At the r2SCAN level, La4CuN (lanthanum copper nitride) in #59 shows a lanthanum 5d occupation number per atom of 2.0, an occupied La 5d band centre relative to EF of -1.35 eV, a lanthanum 4f occupation number per atom of 0.1, an occupied La 4f band centre relative to EF of -1.81 eV, a copper 3d occupation number per atom of 9.7 and an occupied Cu 3d band centre relative to EF of -3.08 eV.
At the r2SCAN level, La2Pd4CuAs3 (lanthanum palladium copper arsenide) in #115 shows a real part of the dielectric constant at a wavelength of 633 nm of 2.4 and an imaginary part of the dielectric function at 633 nm of 13.
At the r2SCAN level, Hf2PtAs (hafnium platinum arsenide) in #11 shows a mean atomic volume of 19 A^3/atom.
According to r2SCAN, the Sc-Fe-Ga-Sn compound Sc3FeGa3Sn2 in #189 has a magnetization M of 0.0 μ_B/atom.
At the r2SCAN+rVV10 level, K2NpI6 (potassium neptunium iodide) in #148 shows a separation of the two highest valence bands in the VBM spin channel of 0.00 eV.
At the r2SCAN+rVV10 level, La4Ge2SeS in #10 shows a C46 of 19.1 GPa.
According to r2SCAN+U, Zn2CrF6 (zinc chromium fluoride) in #14 has an effective mass of electrons of 0.60 mₑ.
According to r2SCAN, the Sr-Pt-Ga compound Sr2Pt2Ga in #15 has a magnitude of the Ga quadrupole coupling constant of 17.0 MHz and a highest zero-field quadrupole resonance frequency of the Ga nuclei of 8.58 MHz.
According to r2SCAN, the Zr-Ru-Ga compound Zr5Ru6Ga in #71 has a R(450 nm) of 51 %, a R(550 nm) of 49 %, a R(633 nm) of 51 % and a R(650 nm) of 51 %.
According to r2SCAN, CaY3Ni8 in R3m has a calculated Eg of 0.0 eV.
At the r2SCAN level, YAgAu2 in Pmmn shows a DOS at the Fermi level of 0.40 per eV per atom.
According to r2SCAN+U, Ra3Mn2IrO9 (radium manganese iridium oxide) in #166 has a mean atomic volume of 14 A^3/atom.
At the HSE06 level, Na2Tl2Cl7 (sodium thallium chloride) in #12 shows a calculated Eg of 0.0 eV.
At the r2SCAN level, Cs2AuF4 in P4/mmm shows a magnitude of the spin contribution to the gold magnetic moment in the presence of SOC of 0.54 Bohr magnetons.
At the r2SCAN+U+rVV10 level, Tl2Cu3NpF12 (thallium copper neptunium fluoride) in #166 shows a magnetization M of 0.1 μ_B/atom.
According to r2SCAN, the Ba-Pt-Zn compound BaPt2Zn5 in #71 has a partial DOS of Ba 5d states at EF per eV and Ba atom of 0.85, a partial DOS of Pt 5d states at EF per eV and Pt atom of 0.16 and a partial DOS of Zn 3d states at EF per eV and Zn atom of 0.008.